First-principles data

formula	symmetry	method	result
C<sub>13</sub>H<sub>14</sub>Cl<sub>2</sub>CoN<sub>2</sub>	Imm2	r2SCAN+rVV10	one-dimensional rms displacement of N atoms at 298 K 0.159 Å; one-dimensional rms displacement of H atoms at 298 K 0.224 Å; one-dimensional rms displacement of Co atoms at 298 K 0.150 Å; one-dimensional rms displacement of C atoms at 298 K 0.150 Å; one-dimensional rms displacement of Cl atoms at 298 K 0.169 Å
LiBa<sub>2</sub>AlS<sub>4</sub>	P2<sub>1</sub>/m	r2SCAN+rVV10	one-dimensional rms displacement of Li atoms at 298 K 0.131 Å; one-dimensional rms displacement of Ba atoms at 298 K 0.110 Å; one-dimensional rms displacement of Al atoms at 298 K 0.092 Å; one-dimensional rms displacement of S atoms at 298 K 0.114 Å